Task: estimate the r2SCAN result for Sn$_{In}$ (site 1 of 3) in Ga$_{2}$In$_{5}$N$_{7}$ [I$\bar{4}$m2] (20% Sn).
Answer: lattice constant a 3.442 Å, c lattice constant 34.18 Å, ⟨d$_{NN}$⟩ (dopant site, 4-fold coordination) 2.129 Å and ΔV$_{atom}$/V$_{atom}$ 1.143 %

Q: What does LAK give for CdSrRaSb$_{2}$ [Cmc2$_{1}$] (remark: doubtful: it includes the strain energy of another functional's geometry)?
A: The E$_{f}$ is -0.93 eV atom⁻¹.

Task: estimate the vdW-DF-cx result for Zr2TiS6 [C2/m] (remark: doubtful).
Answer: electron effective mass m* 0.61 m₀

Q: What does PBEsol give for the (010) surface plane of dihafnium nitride [Pnnm] (5.4 Å film)?
A: The density of states N(E) averaged over approximately E$_{F}$ ± 0.2 eV is 1.224 states/eV per atom.